When IrNiSe4 [C2/m, #12] is calculated with DFT-LDA (remark: doubtful: it includes the strain energy of another functional's geometry), the formation energy is -0.21 eV per atom.

When Fe2Co7Al3 [Immm, #71] is calculated with PET-OMat-S (machine-learned potential), the bulk modulus is 193 GPa.

When Sr2MoO4 [Fmmm, #69] is calculated with r2SCAN meta-GGA, the lattice constant a is 5.513 Å, the lattice constant b is 5.517 Å, the lattice constant c is 12.96 Å, the density is 5.650 g/cm³, the mean distance to the nearest neighbour is 2.135 Å and the mean distance from Mo to its 6 nearest neighbours is 2.004 Å.

We ran DFT (PBEsol) on Te substituting for V in zircon-type LuVO4 [I41/amd] (1 in 8) and found that its net spin moment of the cell is 1 μB and its largest spin moment on one atom is 0.156 μB.

When Rb2WClI3Br2 [Cm, #8] is calculated with LAK (remark: doubtful: it includes the strain energy of another functional's geometry), the formation energy is -1.18 eV per atom.

We ran PET-OMAD-S+D3(BJ) (machine-learned potential) on BaSeS [Cc, #9] and found that its shear modulus (Hill average) is 8.33 GPa, its Young's modulus (Hill average) is 23.19 GPa, its highest zone-centre vibration of the computed cell is 284.4 cm⁻¹, its energy of mixing from BaS2 and BaSe2 in the C2/c structure is 26.43 meV/atom, its Poisson's ratio (Hill average) is 0.391 and its longitudinal speed of sound in a polycrystal is 3.125 km/s.

When Pt4Ni [I4/m, #87] is calculated with HSE06 hybrid DFT (remark: doubtful: the run may have ended in a false, metastable or unconverged electronic or spin state), the density of states within about 0.2 eV of the Fermi level is 0.562 states/eV per atom, the spin polarisation near the Fermi level is -52.89 % and the largest spin moment on one atom is 1.047 μB.

We ran vdW-DF on a nanosheet of ScTaS4 [P2/m, #10] (thickness 1 layer) and found that its formation energy is -1.51 eV per atom.